Computed values

Formula & Symmetry & System & Functional & γ$_{surf}$ [J/m2] \\
\hline
In2 Mg1 Sc5 & P4/mmm, no. 123 & (112) surface & DFT-r2SCAN & 1.16 \\
ordered BeSiAs$_{1.5}$P$_{0.5}$ & C2, no. 5 & (20$\bar{1}$) surface & DFT-r2SCAN & 1.13 \\
Nb7 O21 Sr6 & R$\bar{3}$, no. 148 & (40$\bar{4}$1) surface & DFT-r2SCAN & 1.36 \\
Cl2 Dy2 Ge1 & R$\bar{3}$m, no. 166 & (0001) surface & r2SCAN+rVV10 & 0.11 \\
Co4 Ni3 & R$\bar{3}$m, no. 166 & (0001) surface & r2SCAN+rVV10 & 2.46 \\
Pd2 Zr1 & Immm, no. 71 & (001) surface & r2SCAN+rVV10 & 2.03 \\
Au1 La1 O3 & Pbcm, no. 57 & (101) surface & DFT-r2SCAN & 0.97 \\
α-CF4 & C2/c & (111) surface & r2SCAN+rVV10 & 0.10 \\
Sc$_2$Ge$_2$O$_7$ (scandium pyrogermanate) & Fd$\bar{3}$m, no. 227 & (331) surface & DFT-r2SCAN & 1.66 \\
SeO$_2$ (selenium dioxide) & P4$_2$/mbc, no. 135 & (301) surface & r2SCAN+rVV10 & 0.43 \\
Ge4 Sc1 Ti1 & Amm2, no. 38 & (102) surface & DFT-r2SCAN & 1.11 \\
cubic double perovskite strontium aluminum tantalate & - & (210) surface & DFT-r2SCAN & 1.58 \\